| Formula | Symmetry | System | Theory | Remark | Result |
|---|---|---|---|---|---|
| platinum dioxide (PtO2) | No. 186 | N replacing O (NO), 2b position, fractional coordinates 1/3, 2/3, 0.39 | r²SCAN+rVV10 with HSE06 band edges | - | zero phonon line (hole capture at charge -1) 1.90 eV; relaxation energy (hole capture at charge -1) 0.31 eV; mean phonon energy (hole capture at charge -1) 62 meV; lower bound on the Huang Rhys factor (hole capture at charge -1) 5.1; classical barrier to nonradiative capture (hole capture at charge -1) 1.99 eV; emission peak if radiative (hole capture at charge -1) 1.58 eV |
| bytízite (Cu3SbSe3) | - | antisite Sb on the Cu sublattice (SbCu), 4c site (0.21, 0.25, 0.05) | r²SCAN with HSE06 band edges | further charges may be stable | zero phonon line (electron capture at charge +2) 0.72 eV; relaxation energy (electron capture at charge +2) 0.20 eV; mean phonon energy (electron capture at charge +2) 13 meV; lower bound on the Huang Rhys factor (electron capture at charge +2) 15.6; classical barrier to nonradiative capture (electron capture at charge +2) 0.34 eV; emission peak if radiative (electron capture at charge +2) 0.52 eV |